Crystal & Symmetry & Functional & Result \\
\hline
CsCuTe & P2$_{1}$/m & GGA-PBEsol & highest Γ-point phonon frequency of the simulation cell 291.4 1/cm \\
Au$_{2}$ZnSnS$_{3}$Se & P1 & AM05 & cell volume per atom 22.5 Å^3/atom \\